Calculated properties

La2Pt4InAl3 [P-4m2, #115] / r2SCAN / 5d-projected electron count per La site in the occupied bands: 2.0 / EF-referenced center of mass of the occupied La 5d partial DOS: -2.67 eV / 4f-projected electron count per La site in the occupied bands: 0.2 / EF-referenced center of mass of the occupied La 4f partial DOS: -2.11 eV / 5d-projected electron count per Pt site in the occupied bands: 9.0 / EF-referenced center of mass of the occupied Pt 5d partial DOS: -3.64 eV